According to HISS, a Si vacancy near the relaxed Si0.25Ge0.75(001)/SiO2 interface (0.2 Å from interface 1 in a-SiO2, coordinated by 2 O and 2 Si) (remark: one site in one model; a metastable level in HSE06; the defect moves or rebonds away from this site; includes a wider rearrangement of the stack; the same calculation in HSE06 missed its lab check) has an ε(0/-1) − E_VBM, Si0.25Ge0.75 of 0.94 eV.

At the LAK on r²SCAN geometries level, C-doped InN (P63mc, 6.25% of In sites substituted, 2.0×10²¹ cm⁻³) (periodic neutral doping, host r2SCAN lattice, single mirror plane at the site, without spin-orbit coupling) (remark: not checked against measurements; the host is distorted throughout the cell) shows an impurity scattering potential for electrons (rms matrix element times cell volume) at q = 0.55 Å⁻¹ and 1.44 eV from the conduction band edge of 56 eV Å³.

At the DFT (r2SCAN) level, Si on Hf's site next to Si on Hf's site in HfSiO4 (I41/amd) (charge +2, C1 symmetry, local vibrational mode: the 4th highest of 4 found about its light atoms, in a phonon gap) (remark: its lab check passed, but had no case like this; further local modes may be missing; may lie within the host's longitudinal optical band) shows a harmonic vibrational wavenumber of 708 1/cm and a harmonic vibrational frequency ω after ²⁸Si-to-³⁰Si isotopic substitution of the defect's two Si atoms of 703 1/cm.

According to LAK on r²SCAN geometries, an O atom (bonded to 1 In and 3 Zn; 3.52 Å from the defect) at interstitial H (charge -1; as a hydroxyl; nearest metals Zn at 2.5 Å, Zn at 2.5 Å, Zn at 2.5 Å, Zn at 2.6 Å and Zn at 3.1 Å) in amorphous In-Zn oxide (In:Zn = 1:5) (remark: such values missed their lab check; a learned potential made the glass; it may ionize in a larger cell; metals trap two of the electrons, and in HSE06 such forms are almost never as stable as charge +1) has a ¹⁷O quadrupolar coupling constant C_Q of 2.90 MHz.

At the r²SCAN molecular dynamics level, the recoil ejection of F from the surface of reconstructed bare m-HfO2 (001), with O swapped for 2 F at 0.9 nm⁻² (single recoil event of 8.717 eV, outermost F knocked outward at 0° to the surface normal, 2 F-Hf bonds to the substrate, 1.06 nm² supercell at 0 K) (remark: the fragment may still share charge with the slab where its flight was stopped) shows a normal kinetic energy of the F atom at 55.91 fs of 2.00 eV.

At the HSE06 on r²SCAN geometries level, an O atom (bonded to 4 In; 2.54 Å from the defect) at an O vacancy (charge 0; the missing O was bonded to 2 In and 2 Ga; nearest metals Ga at 1.8 Å, In at 1.9 Å, Ga at 2.4 Å, In at 2.6 Å and Ga at 3.4 Å) in low-density a-InGaZnO4 (ρ = 5.53 g/cm³) (remark: such values missed their lab check; a learned potential made the glass) shows a ¹⁷O quadrupolar coupling constant C_Q of -1.94 MHz.

At the hybrid DFT (HSE06) level, an O vacancy close to the SiO2/Si0.5Ge0.5(001) interface, with unstrained Si0.5Ge0.5 (3.1 Å from interface 1 in a-SiO2, coordinated by 2 Si) (remark: one site in one model; one charge is only metastable; not converged with the cell's size; this method missed its lab check) shows a configuration coordinate displacement ΔQ for the +2/+1 transition of 4.4 amu^½ Å.

According to PW6B95-D3(BJ)//ωB97X-D3(BJ), the gas-phase ligand exchange SiH2Cl2 + Si(CH3)3(N(CH3)2) → SiHCl2N(CH3)2 + SiH(CH3)3 (remark: not checked against measurements; part of the path wasn't followed, so the barrier may be higher) has a singlet TS enthalpy relative to isolated reactants (T = 298 K) of 82.9 kJ/mol.